First-principles data

With AM05+U, we obtain for tetragonal CrCaF4 (I4/mcm) (spin polarisation off) (remark: doubtful: it includes the strain energy of another functional's geometry) an energy relative to the FM-initialized state of 3600 meV per Cr atom.

Calculations on orthorhombic CrSBr (Pmmn) (spin polarisation off) with optB88-vdW yield an energy relative to the FM-initialized state of 1080 meV per Cr atom.

Calculations on monoclinic TaCrTe4 (P2/m) (spin polarisation off) with DFT (LDA) (remark: doubtful: it includes the strain energy of another functional's geometry) yield an energy relative to the FM-initialized state of -241.1 meV per Cr atom.